Simulation summary

Calculations on Ba2NiZn2 (space group R-3m, no. 166) with r2SCAN yield a mean Bader charge (Ni) of -0.66 e and a mean Bader charge (Zn) of -0.30 e. With r2SCAN+rVV10, we obtain for AgInZrTe3 (space group P2_1/m, no. 11) a mean Bader charge (Ag) of 0.01 e, a mean Bader charge (In) of 0.60 e, a mean Bader charge (Zr) of 1.76 e and a mean Bader charge (Te) of -0.79 e. With r2SCAN, we obtain for ScTi2SnN (space group P4/mmm, no. 123) a mean Bader charge (Sc) of 1.45 e, a mean Bader charge (Ti) of 1.18 e, a mean Bader charge (Sn) of -1.79 e and a mean Bader charge (N) of -2.02 e. Calculations on Ta11Nb (space group Cmmm, no. 65) with r2SCAN yield a mean Bader charge (Ta) of -0.02 e and a mean Bader charge (Nb) of 0.17 e. Calculations on LaRuZn2 (space group Pnma, no. 62) with r2SCAN yield a mean Bader charge (La) of 1.31 e, a mean Bader charge (Ru) of -1.02 e and a mean Bader charge (Zn) of -0.15 e. With r2SCAN, we obtain for SrLaC4 (space group C2/m, no. 12) a mean Bader charge (Sr) of 1.54 e, a mean Bader charge (La) of 1.92 e and a mean Bader charge (C) of -0.86 e. With r2SCAN+rVV10, we obtain for Nb2MoTe6 (space group C2/m, no. 12) a mean Bader charge (Nb) of 1.22 e, a mean Bader charge (Mo) of 0.52 e and a mean Bader charge (Te) of -0.49 e. With r2SCAN+rVV10, we obtain for InAsSe (space group Pnma, no. 62) a mean Bader charge (In) of 0.98 e, a mean Bader charge (As) of -0.18 e and a mean Bader charge (Se) of -0.80 e. With r2SCAN, we obtain for SrNiIrAs2 (space group I-4m2, no. 119) a mean Bader charge (Sr) of 1.42 e, a mean Bader charge (Ni) of 0.18 e, a mean Bader charge (Ir) of -0.62 e and a mean Bader charge (As) of -0.49 e. With r2SCAN, we obtain for Co24Pt5 (space group I-43m, no. 217) a mean Bader charge (Co) of 0.15 e and a mean Bader charge (Pt) of -0.72 e. With r2SCAN, we obtain for Zr3Ni2Ga4 (space group C2/m) a mean Bader charge (Zr) of 1.48 e, a mean Bader charge (Ni) of -0.73 e and a mean Bader charge (Ga) of -0.75 e. With r2SCAN, we obtain for TaV2 (space group P63/mmc) a mean Bader charge (Ta) of 0.22 e and a mean Bader charge (V) of -0.11 e. Calculations on Sc3Mg3PdPt2 (space group P-62m, no. 189) with r2SCAN yield a mean Bader charge (Sc) of 1.58 e, a mean Bader charge (Mg) of 1.46 e, a mean Bader charge (Pd) of -3.21 e and a mean Bader charge (Pt) of -2.96 e. With r2SCAN, we obtain for LaMgPdGa2 (space group Imm2, no. 44) a mean Bader charge (La) of 1.52 e, a mean Bader charge (Mg) of 1.49 e, a mean Bader charge (Pd) of -1.54 e and a mean Bader charge (Ga) of -0.74 e. With r2SCAN+rVV10, we obtain for SnS (space group P4/nmm, no. 129) a mean Bader charge (Sn) of 1.04 e and a mean Bader charge (S) of -1.04 e. With r2SCAN, we obtain for V6AlP (space group Pm-3, no. 200) a mean Bader charge (V) of 0.34 e, a mean Bader charge (Al) of -0.39 e and a mean Bader charge (P) of -1.65 e.